First-principles data

Task: estimate the rev-vdW-DF2 result for (CH<sub>3</sub>)<sub>3</sub>CNH<sub>2</sub>* → (CH<sub>3</sub>)<sub>3</sub>CNH* + H* on the Si-terminated (10-11) surface of hexagonal MoSi<sub>2</sub> (remark: this method missed its lab check).
Answer: activation energy from the adsorbed reactant 0.78 eV and E<sub>TS</sub> − E(gas-phase reactant) -0.46 eV

Task: estimate the optB88-vdW//rev-vdW-DF2 result for the reaction Cu(acac)2(g) + 8 Al(CH3)2Cl(g) → CuAl2(s) + 2 Al(acac)(CH3)2(g) + 4 Al(CH3)Cl2(g) + 8 CH3(g) (acac: acetylacetonate) (remark: this method missed its lab check, putting depositions too far uphill).
Answer: reaction energy from total electronic energies 9.34 eV, Gibbs free energy of reaction at 200 °C and 1 bar partial pressure of each gas 5.92 eV, Gibbs free energy of reaction at 300 °C and 1 bar partial pressure of each gas 5.34 eV and Gibbs free energy of reaction at 400 °C and 1 bar partial pressure of each gas 4.77 eV